Task: estimate the r2SCAN+D4 result for intermetallic HfNbBi2 (Amm2).
Answer: bulk elastic modulus 106 GPa

Q: What does r2SCAN+rVV10 give for InS (P-3m1)?
A: The bulk elastic modulus is 30 GPa.

Q: What does DFT-r2SCAN give for the magnesium hafnium nitride MgHf2N3 (Pnma)?
A: The bulk elastic modulus is 243 GPa.

Task: estimate the DFT-r2SCAN result for the thallium palladium telluride TlPdTe (Pnma).
Answer: bulk elastic modulus 59 GPa

Q: What does DFT-r2SCAN give for BaGeO6Te (P312)?
A: The bulk elastic modulus is 106 GPa.

Task: estimate the DFT-r2SCAN result for the tungsten boride W3B5 (R32).
Answer: bulk elastic modulus 347 GPa

Task: estimate the DFT-r2SCAN result for intermetallic Co7Ni8Ga (P4/mmm).
Answer: bulk elastic modulus 209 GPa

Q: What does DFT-r2SCAN give for wurtzite silver bromide (P63mc)?
A: The bulk elastic modulus is 32 GPa.
In experiments on AgBr (rock salt, Fm-3m), the bulk modulus is 40.5 GPa (single crystal, 300 K, adiabatic, from single-crystal elastic constants, ultrasonic pulse).

Q: What does DFT-r2SCAN give for AsFeP (Pmn21)?
A: The bulk elastic modulus is 167 GPa.

Q: What does r2SCAN+rVV10 give for the scandium iridium oxide Sc3IrO6 (R-3)?
A: The bulk elastic modulus is 201 GPa.

Q: What does r2SCAN+U give for MnPdO4 (P2/c)?
A: The bulk elastic modulus is 222 GPa.

Task: estimate the r2SCAN+rVV10 result for B2BaSe6 (Cmce).
Answer: bulk elastic modulus 31 GPa